Simulation summary

Task: estimate the HSE06 result for a sheet of Sc2P2SeS3Te2 (remark: doubtful).
Answer: conduction band minimum below the vacuum level 5.09 eV

Task: estimate the HSE06 result for a 2D sheet of HfSSe (remark: doubtful).
Answer: conduction band minimum below the vacuum level 4.79 eV

Task: estimate the PBEsol result for a sheet of WMoS4 (-1.5% biaxial strain in its plane).
Answer: conduction band minimum below the vacuum level 3.96 eV

Q: What does HSE06@PBE give for a sheet of ZrSeS?
A: The conduction band minimum below the vacuum level is 4.71 eV.

Q: What does HSE06@PBE give for a sheet of CaH2O2?
A: The conduction band minimum below the vacuum level is 0.99 eV.

Task: estimate the r2SCAN+rVV10 result for a 2D sheet of Mg2SnBr6.
Answer: conduction band minimum below the vacuum level 3.22 eV

Task: estimate the LDA result for a sheet of InSbSe2Te (remark: doubtful).
Answer: conduction band minimum below the vacuum level 4.93 eV

Task: estimate the PBE0@PBE result for a 2D sheet of boron nitride.
Answer: conduction band minimum below the vacuum level 0.69 eV

Q: What does PBE0@PBE give for a sheet of BiInSe2Te (remark: doubtful)?
A: The conduction band minimum below the vacuum level is 4.30 eV.

Q: What does LDA give for a 2D sheet of HgZnBr4?
A: The conduction band minimum below the vacuum level is 4.78 eV.

Task: estimate the PBE result for a 2D sheet of SnSb2Te4 (ε_biax = +3% in plane).
Answer: conduction band minimum below the vacuum level 4.72 eV

Q: What does r2SCAN give for a 2D sheet of WSeTe?
A: The conduction band minimum below the vacuum level is 3.72 eV.

Task: estimate the HSE06@PBE result for a 2D sheet of Sb2SeTe2 (remark: doubtful).
Answer: conduction band minimum below the vacuum level 4.56 eV

Q: What does PBE give for a 2D sheet of germanium(II) sulfide?
A: The conduction band minimum below the vacuum level is 3.35 eV.

Task: estimate the LDA result for a 2D sheet of germanium(II) selenide (ε_biax = +1% in plane).
Answer: conduction band minimum below the vacuum level 3.66 eV

Q: What does PBE give for a 2D sheet of tungsten(IV) sulfide (lattice parameters set to WSe2 values)?
A: The conduction band minimum below the vacuum level is 4.59 eV.

Q: What does PBE give for a 2D sheet of Sn3SSe5 (remark: doubtful)?
A: The conduction band minimum below the vacuum level is 5.22 eV.

Task: estimate the PBEsol result for a sheet of Sb2S3 (-1.5% biaxial strain in its plane).
Answer: conduction band minimum below the vacuum level 4.14 eV

Q: What does PBE give for a sheet of CdPb5O6 (on the lattice of CdSn5O6) (remark: doubtful)?
A: The conduction band minimum below the vacuum level is 2.61 eV.

Task: estimate the PBEsol result for a 2D sheet of indium(II) selenide (uniaxial strain of +4% parallel to the shortest primitive vector, no Poisson relaxation).
Answer: conduction band minimum below the vacuum level 3.96 eV

Q: What does rSCAN give for a sheet of MoSSe (remark: doubtful)?
A: The conduction band minimum below the vacuum level is 3.94 eV.

Task: estimate the PBE result for a 2D sheet of GeInSbTe4 (lattice parameters set to GeBiSbTe4 values) (remark: doubtful).
Answer: conduction band minimum below the vacuum level 4.85 eV

Q: What does PBE give for a 2D sheet of tin(II) oxide (uniaxial strain of +4% parallel to the shortest primitive vector, no Poisson relaxation)?
A: The conduction band minimum below the vacuum level is 2.44 eV.

Task: estimate the r2SCAN result for a 2D sheet of ZrSnS4.
Answer: conduction band minimum below the vacuum level 6.26 eV

Q: What does HSE06@PBE give for a sheet of SnGeS2 (on the lattice of SnGeSe2)?
A: The conduction band minimum below the vacuum level is 3.52 eV.

Task: estimate the PBEsol result for a sheet of In2TeSe (remark: doubtful).
Answer: conduction band minimum below the vacuum level 4.15 eV

Q: What does PBE+D3(BJ) give for a 2D sheet of hafnium(IV) selenide?
A: The conduction band minimum below the vacuum level is 4.95 eV.

Task: estimate the LDA result for a 2D sheet of GST-124 (remark: doubtful).
Answer: conduction band minimum below the vacuum level 4.56 eV

Task: estimate the HSE06@PBE result for a 2D sheet of Mg2SnSe6O (remark: doubtful).
Answer: conduction band minimum below the vacuum level 4.22 eV

Q: What does HSE06@PBE give for a 2D sheet of Bi2Te2Se (ε_biax = +3% in plane) (remark: doubtful)?
A: The conduction band minimum below the vacuum level is 5.10 eV.

Q: What does PBEsol give for a 2D sheet of Mo2S3Te (ε_biax = -3% in plane)?
A: The conduction band minimum below the vacuum level is 3.95 eV.

Q: What does PBEsol give for a 2D sheet of GeSnS2Se2?
A: The conduction band minimum below the vacuum level is 5.50 eV.